Relaxed structures from a DFT study of the recoil ejection of Br from the surface of initially bare Ge(100), with buckled dimers (p(2×2)), then modified (added HBr: 1.6 per nm²)

They can include metastable forms, forms that only their symmetry keeps from distorting, and reference structures, such as a clean host or a free molecule. Many lattices were held, and may come from another functional. Learned potentials proposed many of the starting structures, and made any amorphous part.

A slab (2 Br, 56 Ge and 18 H atoms), relaxed in r2SCAN with the first 32 atoms held:
76
Lattice="11.3135 0 0 0 11.3135 0 0 0 25.4" pbc="T T F"
H 3.683 0.842 2.007
H 9.322 0.855 2
H 4.815 1.974 2.007
H 10.459 1.992 2
H 0.855 3.665 2
H 6.498 3.683 2.007
H 1.992 4.802 2
H 7.63 4.815 2.007
H 3.665 6.511 2
H 9.34 6.498 2.007
H 4.802 7.649 2
H 10.472 7.63 2.007
H 0.842 9.34 2.007
H 6.511 9.322 2
H 1.974 10.472 2.007
H 7.649 10.459 2
Ge 2.828 0 2.938
Ge 8.485 0 2.938
Ge 0 2.828 2.938
Ge 5.657 2.828 2.938
Ge 2.828 5.657 2.938
Ge 8.485 5.657 2.938
Ge 0 8.485 2.938
Ge 5.657 8.485 2.938
Ge 1.414 1.414 4.352
Ge 7.071 1.414 4.352
Ge 4.243 4.243 4.352
Ge 9.899 4.243 4.352
Ge 1.414 7.071 4.352
Ge 7.071 7.071 4.352
Ge 4.243 9.899 4.352
Ge 9.899 9.899 4.352
Ge 5.618 0.037 5.762
Ge 2.851 2.809 5.761
Ge 8.466 2.845 5.758
Ge 5.695 5.618 5.76
Ge 11.28 5.69 5.758
Ge 2.82 8.498 5.757
Ge 8.492 8.471 5.762
Ge 0.032 11.285 5.754
Ge 9.906 1.403 7.081
Ge 1.404 4.25 7.078
Ge 4.258 7.056 7.087
Ge 7.053 9.915 7.093
Ge 1.434 9.898 7.243
Ge 4.243 1.435 7.276
Ge 7.074 4.22 7.266
Ge 9.879 7.075 7.254
Ge 0.001 2.831 8.447
Ge 8.455 0.024 8.465
Ge 2.854 5.63 8.459
Ge 5.654 8.481 8.498
Ge 8.471 5.661 8.718
Ge 11.308 8.5 8.684
Ge 2.835 11.303 8.718
Ge 5.671 2.824 8.758
Ge 1.321 1.465 9.999
Ge 9.947 4.149 10.001
Ge 1.478 7.025 10.004
Ge 9.847 9.984 10.02
Ge 7.09 1.265 10.077
Ge 4.264 4.406 10.06
Ge 6.912 7.022 10.1
Ge 4.403 9.953 10.101
Ge 3.607 7.796 10.908
Ge 7.719 9.181 10.894
Ge 2.362 3.336 11.202
Ge 0.543 5.103 11.223
Ge 10.76 0.559 11.295
Ge 8.968 2.302 11.278
Ge 5.238 6.04 11.726
Ge 6.087 10.93 11.711
H 11.157 0.138 12.723
H 8.647 2.701 12.734
Br 2.871 2.735 13.407
Br 11.279 5.711 13.409
